With ωB97M-V//r2SCAN+rVV10, we obtain for acetone adsorbed on fluorinated monoclinic HfO2(-111), with 18.3 F per nm² (coverage 0.76 per nm², intact) (remark: not checked against measurements; the surface is metastable, as it has a lower form; a bond of the surface opens) an adsorption energy, negative when adsorption is favourable of -1.47 eV. With rev-vdW-DF2, we obtain for Si3H8 adsorbed on the Cl-precovered Si-terminated C54-TiSi2(111) surface (10.3 Cl/nm²) (1.36 nm² of surface per periodic cell) (remark: this method missed its lab check on clean surfaces; the surface itself rearranges; the layer rearranges into a lower form than its reference; an adsorbed state may be short-lived; it may split as it lands; the layer has a lower arrangement that the search missed; may include a further rebuilding of the surface) a surface binding energy of the adsorbate, Eb (negative if bound) of -0.36 eV. Calculations on iPrOH adsorbed on amorphous SiO2 with 2.1 OSiMe3 and 2.1 OH per nm² (coverage 0.69 per nm², intact) with r2SCAN+rVV10 (remark: not checked against measurements; distant slab atoms move, so it may depend on the cell's size; one small patch, and a learned potential made the glass; the surface is metastable, as it has a lower form) yield an adsorption energy, negative when adsorption is favourable of -0.85 eV. With RPBE//rev-vdW-DF2, we obtain for SiCl3N(C(CH3)(NCH(CH3)2))(CH(CH3)2) adsorbed on Co/Si-terminated CoSi2(110) (remark: the same calculation in rev-vdW-DF2 missed its lab check; a lower, chelated state may have been missed) a surface binding energy of the adsorbate, Eb (negative if bound) of 1.10 eV and a formation energy relative to CH4(g), NH3(g), SiH4(g), HCl(g) and H2(g) of 7.23 eV. Calculations on AsH3 adsorbed on H-terminated Si(100)-(2×1) with one H per dimer atom (molecular adsorption, coverage 0.85 nm⁻²) with RPBE-D3//r2SCAN+rVV10 (remark: not checked against measurements) yield an adsorption energy, negative when adsorption is favourable of -0.20 eV. Calculations on AlH3 adsorbed on Al-terminated RuAl(100) with r2SCAN+rVV10//rev-vdW-DF2 (remark: the same calculation in rev-vdW-DF2 missed its lab check) yield a surface binding energy of the adsorbate, Eb (negative if bound) of -2.67 eV and an E_form (ref. Al(s), H2(g)) of -1.12 eV. Calculations on SiH4 adsorbed on fluorinated rutile TiO2(110), with 5.2 terminal F and 5.2 bridging F per nm² (coverage 0.87 per nm², intact) with HSE06-D3//r2SCAN+rVV10 (remark: not checked against measurements; depends on the slab's thickness; the surface is metastable, as it has a lower form; at best metastable, as a reacted form is lower in r2SCAN+rVV10) yield an adsorption energy, negative when adsorption is favourable of -0.26 eV. With rev-vdW-DF2//r2SCAN+rVV10, we obtain for SiH3(NMe2) adsorbed on hydroxylated wurtzite ZnO(10-10), with 3.0 terminal OH, 3.0 bridging OH and 3.0 H2O per nm² (molecular adsorption, coverage 0.75 nm⁻²) (remark: not checked against measurements; at best metastable, as a reacted form is lower in r2SCAN+rVV10) an adsorption energy, negative when adsorption is favourable of -0.50 eV. Calculations on Mo(CO)6/c-TaN(100), clean surface, distorted (molecular adsorption, coverage 0.65 nm⁻²) with RPA@PBEsol//r2SCAN+rVV10 (remark: not checked against measurements; the program warned about an electronic state; the thin slab distorts; the surface is metastable, as it has a lower form) yield an adsorption energy, negative when adsorption is favourable of -2.33 eV. Calculations on CF2 adsorbed on the bare (110) facet of Mo (molecular adsorption, coverage 0.89 nm⁻²) with RPA@PBEsol//r2SCAN+rVV10 (remark: not checked against measurements; at best metastable, as a reacted form is lower in r2SCAN+rVV10) yield an adsorption energy, negative when adsorption is favourable of -2.02 eV. Calculations on BF3 on OH-terminated 4H-SiC(0001), all top-layer Si dangling bonds capped by OH (molecular adsorption, coverage 1.02 nm⁻²) with ωB97M-V//r2SCAN+rVV10 (remark: not checked against measurements; an idealized termination) yield an adsorption energy, negative when adsorption is favourable of -0.47 eV. Calculations on SiMe3(OMe) adsorbed on β-Si3N4(0001) with 6.0 NH2 and 6.0 NH per nm² (molecular adsorption, coverage 0.67 nm⁻²) with rev-vdW-DF2//r2SCAN+rVV10 (remark: not checked against measurements) yield an adsorption energy, negative when adsorption is favourable of -0.43 eV. Calculations on adsorbed Si2Cl6 on Si-terminated TaSi2(10-12) with rev-vdW-DF2 (remark: this method missed its lab check) yield a surface binding energy of the adsorbate, Eb (negative if bound) of -0.52 eV and a ΔE_form with HCl, SiH4 and H2 gases as the energy reference of -5.27 eV. With optB88-vdW//rev-vdW-DF2, we obtain for atomic F adsorbed on Ru(0001) precovered with 13.8 Zn per nm² (1.02 nm² cell) (remark: the same calculation in rev-vdW-DF2 missed its lab check on clean surfaces; the surface itself rearranges) a surface binding energy of the adsorbate, Eb (negative if bound) of -4.76 eV and an adsorption energy penalty vs. the clean surface (positive = weaker binding) of -0.50 eV. With vdW-DF2, we obtain for atomic O adsorbed on W(110), with half a layer of O in threefold hollows (2×1) (at an adsorbate coverage of 0.88 per square nanometre) (remark: not checked against measurements; a bond of the surface opens) an adsorption energy, negative when adsorption is favourable of -6.35 eV and an adsorption energy E_ads, with ½ E(O2) as the adsorbate reference of -3.66 eV. Calculations on AlMe3 adsorbed on a free monolayer of WSe2 (molecular adsorption, coverage 0.66 nm⁻²) with RPA@PBEsol//r2SCAN+rVV10 (remark: not checked against measurements; counts from the monomer, though the vapour can be largely dimers) yield an adsorption energy, negative when adsorption is favourable of -0.41 eV.